| Compound | Space group | System | measured | Functional | Result |
|---|---|---|---|---|---|
| Na2MoO4 | Fd-3m | element: Li | - | the filling of voids (a learned potential's choice of filling) | number of Li atoms inserted per formula unit 1 |
| orthorhombic MnSO4 | Cmcm | - | formation enthalpy = -254.6 kcal/mol (298 K, evaluated from literature data) | r2SCAN+U+rVV10 | heat of formation -1.83 eV per atom |
| In4SbP3 | P-4m2 | - | - | r2SCAN | net magnetization 0.00 μ_B/atom |
| Tl2CuBeF6 | P21/m | - | - | the learned potential PET-MAD, at its own relaxed structure and not DFT's | atomic volume predicted by a machine-learning interatomic potential 15.74 Å3/atom; MLIP formation energy -2.311 eV per atom; energy above competing phases from a machine-learned potential 44 meV atom⁻¹ |